Computed values

Sb3GaSe4Te2 [Cm] by rev-vdW-DF2 => DOS near E$_{F}$ (about ±0.2 eV) 0.076 states/eV per atom
ZrTiSi2 [Pmc21] by DFT (PBE) => DOS near E$_{F}$ (about ±0.2 eV) 0.287 states/eV per atom
HfSn [P2$_{1}$3, No. 198] by DFT (PBEsol) => DOS near E$_{F}$ (about ±0.2 eV) 0.845 states/eV per atom
tetragonal YBa$_{2}$Cu$_{3}$O$_{6}$ [P4/mmm, No. 123], (101) face, 11.1-Å-thick slab by r2SCAN meta-GGA => DOS near E$_{F}$ (about ±0.2 eV) 0.359 states/eV per atom
W$_{5}$Mo [Cmmm, No. 65] by r2SCAN meta-GGA => DOS near E$_{F}$ (about ±0.2 eV) 0.431 states/eV per atom
Fe$_{3}$Ni$_{2}$ [Immm, No. 71], (001) face, 20.0-Å-thick slab by vdW-DF-cx => DOS near E$_{F}$ (about ±0.2 eV) 0.922 states/eV per atom, spin polarization ratio near the Fermi energy -53.87 %, maximum site-projected spin moment 2.621 μ_B
FeB-type titanium monosilicide [Pnma, No. 62], (001) face, 12.5-Å-thick slab by DFT (PBEsol) => DOS near E$_{F}$ (about ±0.2 eV) 0.805 states/eV per atom
Ni$_{2}$Cu$_{5}$ [C2/m, No. 12], (100) face, 4.1-Å-thick slab by DFT (PBEsol) => DOS near E$_{F}$ (about ±0.2 eV) 0.909 states/eV per atom
TiRuO$_{4}$ [Cmmm, No. 65], (010) face, 13.2-Å-thick slab by r²SCAN+rVV10 => DOS near E$_{F}$ (about ±0.2 eV) 0.323 states/eV per atom, spin polarization ratio near the Fermi energy -86.81 %, maximum site-projected spin moment 1.115 μ_B
Mo$_{3}$CrN$_{4}$ [P-6m2, No. 187] by r2SCAN meta-GGA => DOS near E$_{F}$ (about ±0.2 eV) 0.499 states/eV per atom
Be2Cr [P63/mmc], (10-10) surface, 7.3 Å film by DFT (PBE) (remark: doubtful) => DOS near E$_{F}$ (about ±0.2 eV) 0.590 states/eV per atom
HfSTe [P6$_{3}$mc, No. 186], free-standing 2D crystal, number of layers: 3 by PBE+D3(BJ) => DOS near E$_{F}$ (about ±0.2 eV) 0.299 states/eV per atom
WNi [P4/mmm, No. 123] by AM05 => DOS near E$_{F}$ (about ±0.2 eV) 0.921 states/eV per atom, ⟨v$_{F}$⟩ 4.125 10⁵ m/s
Cu$_{3}$Zn [R-3m, No. 166], (11-20) face, 5.1-Å-thick slab by DFT (PBE) => DOS near E$_{F}$ (about ±0.2 eV) 0.382 states/eV per atom
TaTiC2 [P4/mmm], (110) surface, 6.6 Å film by AM05 => DOS near E$_{F}$ (about ±0.2 eV) 0.243 states/eV per atom
ThCu$_{2}$Ge$_{2}$, thin (100)-oriented layer, thickness t ≈ 8 Å (ordered-cell indices), Ag substitution at the outermost Cu sites by DFT (PBEsol) => DOS near E$_{F}$ (about ±0.2 eV) 0.557 states/eV per atom
Co3NiB2 [Fmm2] by DFT (PBE) => DOS near E$_{F}$ (about ±0.2 eV) 1.204 states/eV per atom, spin polarization ratio near the Fermi energy -52.89 %, maximum site-projected spin moment 0.878 μ_B
NiCuSb$_{2}$ [P-3m1, No. 164], (11-20) face, 4.0-Å-thick slab by DFT-LDA => DOS near E$_{F}$ (about ±0.2 eV) 0.535 states/eV per atom
CdPb [P-6m2, No. 187] by DFT (PBE) => DOS near E$_{F}$ (about ±0.2 eV) 0.452 states/eV per atom
HfZr2N3 [Pmmn], (010) surface, 9.2 Å film by r2SCAN meta-GGA (remark: doubtful) => DOS near E$_{F}$ (about ±0.2 eV) 0.397 states/eV per atom
Ti2TaMo3 [Cmmm], (010) surface, 9.2 Å film by WC => DOS near E$_{F}$ (about ±0.2 eV) 1.046 states/eV per atom
TaMoN$_{2}$ [P6$_{3}$/mmc, No. 194], (11-20) face, 4.4-Å-thick slab by DFT (PBE) => DOS near E$_{F}$ (about ±0.2 eV) 0.805 states/eV per atom
hcp scandium [P6$_{3}$/mmc, No. 194], (10-10) face, 17.2-Å-thick slab by DFT-LDA => DOS near E$_{F}$ (about ±0.2 eV) 2.047 states/eV per atom
NiAgAl$_{2}$ [R-3m, No. 166], (11-20) face, 8.4-Å-thick slab by DFT (PBEsol) => DOS near E$_{F}$ (about ±0.2 eV) 0.522 states/eV per atom
ordered Hf$_{0.5}$Ti$_{0.5}$SSe [P2/m, No. 10], free-standing 2D crystal, layer number N = 1 by PBE+D3(BJ) => DOS near E$_{F}$ (about ±0.2 eV) 0.116 states/eV per atom
FePtNi [P3m1, No. 156] by DFT (PBEsol) => DOS near E$_{F}$ (about ±0.2 eV) 0.856 states/eV per atom, ⟨v$_{F}$⟩ 4.037 10⁵ m/s, spin polarization ratio near the Fermi energy -57.07 %, maximum site-projected spin moment 2.754 μ_B
ordered W$_{0.5}$Mo$_{0.5}$Ge$_{2}$ [Cmme, No. 67], (110) face, 8.1-Å-thick slab by DFT (PBEsol) => DOS near E$_{F}$ (about ±0.2 eV) 0.517 states/eV per atom
Fe5Ni [Cmmm], (100) surface, 8.1 Å film by DFT (PBE) => DOS near E$_{F}$ (about ±0.2 eV) 0.877 states/eV per atom, spin polarization ratio near the Fermi energy -67.70 %, maximum site-projected spin moment 2.836 μ_B
Ta$_{2}$NbC$_{3}$ [P-3m1, No. 164] by DFT-LDA => DOS near E$_{F}$ (about ±0.2 eV) 0.315 states/eV per atom
CdIn$_{2}$, thin (001)-oriented layer, around 8 Å thick, {111} surface in the parent cubic setting by r2SCAN meta-GGA (remark: doubtful: the k-mesh, or the interpolation on it, may be too coarse) => DOS near E$_{F}$ (about ±0.2 eV) 0.622 states/eV per atom
Mo, (111) film, about 10 Å thick, with Ag for the outermost Mo by DFT (PBE) => DOS near E$_{F}$ (about ±0.2 eV) 0.907 states/eV per atom
Y$_{2}$Ni$_{2}$Al [Immm, No. 71], (100) face, 6.2-Å-thick slab by AM05 => DOS near E$_{F}$ (about ±0.2 eV) 0.852 states/eV per atom